Simulation summary

caesium tetraiodomercurate in P2$_{1}$, Se at the I position (site 3 of 4), 1 in 16 by DFT-r2SCAN → M$_{tot}$ per cell 1 Bohr magnetons, largest local spin magnetic moment μ$_{spin}$ 0.521 Bohr magnetons
Rb$_{2}$CdO$_{2}$ (0 1 0) surface in Pbcn, 9.5 Å film by DFT-r2SCAN → calculated bandgap energy 1.34 eV
Ca4CdAu3Zn8 in Cm by DFT-PBEsol → volume 19.3 A^3/atom
Hf$_{5}$TiTe$_{6}$ in P$\bar{6}$2m by DFT-PBEsol → E$_{f}$ -0.74 eV/atom
ordered Rb$_{0.8}$K$_{0.2}$I in Immm, neutral vacant Rb site (site 2 of 2), 30-atom cell, from the pure elements by DFT-HSE06 (remark: doubtful: it includes the strain energy of another functional's geometry) → E$_{form}$ 4.96 eV
MgGe$_{2}$O$_{3}$ in C2/m by DFT-r2SCAN → hole effective mass m$_{h}$* harmonically averaged over directions 1.824 m_0, median photon energy hν for optical transitions 6.110 eV
V$_{4}$MoPt$_{5}$ (1 1 0) surface in P4/mmm, 5.7 Å film by DFT-HSE06 (remark: doubtful: it includes the strain energy of another functional's geometry) → surface energy 2.95 J/m²
CrMnAl$_{2}$, (110)-oriented film, about 10 Å thick, with Ga for the outermost Al by WC (remark: doubtful) → density of states N(E) averaged over approximately E$_{F}$ ± 0.2 eV 0.525 states/eV per atom, largest local spin magnetic moment μ$_{spin}$ 1.614 Bohr magnetons